FeIr4 [I4/m, #87], Ge in dilute solid solution
functional: r2SCAN
Ge solution energy E_sol: 0.28 eV
Ge solution enthalpy at saturation: 0.92 eV
relaxation volume of the Ge solute: 2.1 Å³

FeCo4Ga [C2/m, #12], Ge in dilute solid solution
functional: r2SCAN
Ge solution energy E_sol: -0.15 eV
Ge solution enthalpy at saturation: 0.28 eV
relaxation volume of the Ge solute: 0.1 Å³